| compound | space group | theory | result |
|---|---|---|---|
| Rh₃Pt₈Cu₂ | P1̄, #2 | DFT-r2SCAN | heat of formation -0.05 eV/atom |
| HfTi3N4 | Pm-3m | DFT-r2SCAN | lightness in the CIE L*a*b* color space 89; a* value -7; b* 52; colour coordinate C* (CIELAB) 52 |
| Sr₄Ag₂Au₅ | P2/m, #10 | DFT-r2SCAN | Im ε_inter at ħω = 0.5 eV 56; Im ε_inter at ħω = 0.75 eV 26; Im ε_inter at ħω = 1 eV 15; Im ε_inter at ħω = 1.25 eV 14; Im ε_inter at ħω = 1.5 eV 14; Im ε_inter at ħω = 2 eV 12 |
| Ba₂MgAu₄In₃ | P4̄m2, #115 | DFT-r2SCAN | density 9.07 g/cc |
| CuVS₃ | Pnma, #62 | r²SCAN shifted to the HSE06 gap | long-wavelength refractive index 4.21; high-frequency dielectric constant ε_∞ 17.7; 589 nm refractive index 3.67; static electronic birefringence 1.233; birefringence Δn at 589 nm 1.115; optical absorption edge at 1 μm⁻¹ (direct transitions only) 0.86 eV |
| TaNi6Zn5 | Cmmm | DFT-r2SCAN | mean atomic volume 12.0 A^3/atom |
| BaRu4Ge4 | I4/m | DFT-r2SCAN | heat of formation -0.34 eV/atom |
| ZrCoAl5 | P4/mmm | DFT-r2SCAN | Zr 4d partial density of states at the Fermi level per eV per Zr atom 0.57; Co 3d partial density of states at the Fermi level per eV per Co atom 0.46; Al 3p partial density of states at the Fermi level per eV per Al atom 0.15 |
| CsS2O4 | P21/c | DFT-r2SCAN | incompressibility 13 GPa |
| Tl2TeSe4 | C2/m | r²SCAN+rVV10 | density-of-states mass of conduction electrons 0.48 m_e; N_C (300 K) 8.3e+18 per cm³; energy of the next conduction band above the lowest one 1.15 eV; valence-band hole effective mass 0.49 m_e; effective hole mass for density of states calculations 1.7 m_e; valence-band effective DOS at room temperature 5.7e+19 per cm³ |
| Sr2LaSb2 | P-3m1 | r²SCAN+rVV10 | Im ε_inter at ħω = 3 eV 9.7; Im ε_inter at ħω = 5 eV 6.3 |
| Ni₂PdSn | Fm3̄m, #225 | DFT-r2SCAN | unscreened Drude plasma energy 6.40 eV; lowest plasmon energy 13.65 eV; negative of the ratio of the real to the imaginary part of the permittivity at 633 nm 0.46; solar absorptivity of the opaque material 37 %; daylight transmission at 10 nm thickness 36 %; mean imaginary dielectric constant ε₂ due to interband transitions at wavelengths of 800 to 2500 nm 18 |